Calculated properties

orthorhombic Si2(CN2)N2 [Aea2]; HSE; atomic volume: 13 Å³ per atom
monoclinic ZnInGeAs3 [Cm]; r²SCAN+rVV10; atomic volume: 24 Å³ per atom